DFT results

| Crystal | Method | Remark | Result |
|---|---|---|---|
| Sb55P15Te30 glass | r2SCAN with HSE06's shift | a learned potential made the glass; this method failed a lab check: Tauc gap, between like materials | calculated E_Tauc 0.231 eV |
| Si18Sb26Te56 glass | r2SCAN with HSE06's shift | a learned potential made the glass; this method failed a lab check: Tauc gap, between like materials | calculated E_Tauc 0.922 eV |
| B64C31N5 glass (density 2.525 g/cm³) | r2SCAN with HSE06's shift | a learned potential made the glass; this method failed a lab check: refractive index | real part of the refractive index at 633 nm 3.225 |
| Si5Se50S45 glass | r2SCAN+rVV10 | a learned potential made the glass | ρ 3.131 g cm⁻³; tensile modulus 11.1 GPa; average CN 2.10; average bond length 2.220 angstrom; formation energy per atom 0.00932 eV per atom |
| amorphous C95Si5 at 3.483 g/cm³ | DFT-r2SCAN | a learned potential made the glass | static dielectric constant 9.89 |
| Ga15Ag10Si25S50 glass | r2SCAN with HSE06's shift | a learned potential made the glass; this method failed a lab check: Tauc gap, between like materials | calculated E_Tauc 1.74 eV |
| B59N41 glass (density 2.335 g/cm³) | r2SCAN+rVV10 | a learned potential made the glass | tensile modulus 247 GPa; average CN 3.42; average bond length 1.535 angstrom; formation energy per atom -0.687 eV per atom; P 1.1 GPa |
| 58ZnO·30SiO2·12WO3 glass | r2SCAN with HSE06's shift | a learned potential made the glass | real part of the refractive index at 633 nm 1.789 |
| C glass (density 3.219 g/cm³) | r2SCAN+rVV10 | a learned potential made the glass | tensile modulus 827 GPa; average CN 3.80; average bond length 1.531 angstrom; formation energy per atom 0.580 eV per atom; P 7.0 GPa |
| amorphous Hf73Si11Ti11Ta5 oxide | r2SCAN+rVV10 | a learned potential made the glass | ρ 8.013 g cm⁻³; tensile modulus 136 GPa; mean coordination of the cations 5.98; average bond length 2.049 angstrom; formation energy per atom -3.54 eV per atom |
| amorphous Si78Sr12Al10 oxide | DFT-r2SCAN | a learned potential made the glass | static dielectric constant 5.39 |
| amorphous Ti80Nb14Pb6 oxide | DFT-r2SCAN | a learned potential made the glass | static dielectric constant 32.6 |
| amorphous Si58N42 at 2.717 g/cm³ | r2SCAN with HSE06's shift | a learned potential made the glass; this method failed a lab check: refractive index | real part of the refractive index at 633 nm 2.947 |
| 68.7ZnO·28.7GeO2·2.6Al2O3 glass | DFT-r2SCAN | a learned potential made the glass | static dielectric constant 11.8 |
| 71.5SiO2·21.2Al2O3·7.3ZnO glass | DFT-r2SCAN | a learned potential made the glass | static dielectric constant 5.57 |
| 73TiO2·27PbO glass | r2SCAN with HSE06's shift | a learned potential made the glass | calculated E_Tauc 3.71 eV; real part of the refractive index at 633 nm 2.412 |
| amorphous Si55Al45 oxide | r2SCAN+rVV10 | a learned potential made the glass | ρ 2.572 g cm⁻³; tensile modulus 87.5 GPa; mean coordination of the cations 4.16; average bond length 1.701 angstrom; formation energy per atom -3.03 eV per atom |
| 50ZrO2·30TiO2·20PbO glass | r2SCAN+rVV10 | a learned potential made the glass | ρ 5.703 g cm⁻³; tensile modulus 98.0 GPa; mean coordination of the cations 5.99; average bond length 2.156 angstrom; formation energy per atom -3.20 eV per atom |
| Si33N27O10H30 glass (density 2.539 g/cm³) | DFT-r2SCAN | a learned potential made the glass | static dielectric constant 6.69 |
| Si0.9Mg0.1O1.502N0.265 glass | r2SCAN+rVV10 | a learned potential made the glass | ρ 2.370 g cm⁻³; tensile modulus 83.7 GPa; mean coordination of the cations 4.01; average bond length 1.686 angstrom; formation energy per atom -2.61 eV per atom |
| amorphous Sb38S50Se12 | r2SCAN+rVV10 | a learned potential made the glass | ρ 4.277 g cm⁻³; tensile modulus 20.6 GPa; average bond length 2.518 angstrom; formation energy per atom -0.186 eV per atom |
| Si30N20O10H40 glass (density 2.102 g/cm³) | DFT-r2SCAN | a learned potential made the glass | static dielectric constant 5.22 |
| amorphous B66C29H5 at 2.496 g/cm³ | r2SCAN+rVV10 | a learned potential made the glass | tensile modulus 380 GPa; average CN 4.96; average bond length 1.705 angstrom; formation energy per atom 0.293 eV per atom; P 1.4 GPa |
| Sn8Ge20Sb42Se30 glass | r2SCAN+rVV10 | a learned potential made the glass | ρ 5.633 g cm⁻³; tensile modulus 32.6 GPa; average CN 3.08; average bond length 2.714 angstrom; formation energy per atom -0.0409 eV per atom |
| 83.7ZrO2·16.3Nb2O5 glass | r2SCAN with HSE06's shift | a learned potential made the glass | calculated E_Tauc 4.36 eV; real part of the refractive index at 633 nm 2.240 |
| Ti60Zr40 glass | DFT-r2SCAN | a learned potential made the glass | ρ 5.493 g cm⁻³; average CN 12.0; average bond length 3.016 angstrom; formation energy per atom 0.140 eV per atom |
| Ge12Sb26Se13S49 glass | r2SCAN with HSE06's shift | a learned potential made the glass; this method failed a lab check: Tauc gap, between like materials | calculated E_Tauc 2.06 eV |
| 61.3La2O3·27.4Ta2O5·11.3HfO2 glass | DFT-r2SCAN | a learned potential made the glass | static dielectric constant 22.9 |
| Ge44As20Sb6Se30 glass | r2SCAN with HSE06's shift | a learned potential made the glass | real part of the refractive index at 1550 nm 4.157 |
| 81SiO2·13.1B2O3·6P2O5 glass | r2SCAN+rVV10 | a learned potential made the glass | ρ 2.141 g cm⁻³; tensile modulus 50.6 GPa; mean coordination of the cations 3.79; average bond length 1.569 angstrom; formation energy per atom -2.79 eV per atom |
| Si0.5Al0.25Y0.25O0.968N0.521 glass | r2SCAN+rVV10 | a learned potential made the glass | ρ 3.536 g cm⁻³; tensile modulus 131 GPa; mean coordination of the cations 4.68; average bond length 1.952 angstrom; formation energy per atom -2.55 eV per atom |
| Si16B18N36H30 glass (at.%, density 2.708 g/cm³) | r2SCAN with HSE06's shift | a learned potential made the glass; this method failed a lab check: refractive index | real part of the refractive index at 633 nm 2.169 |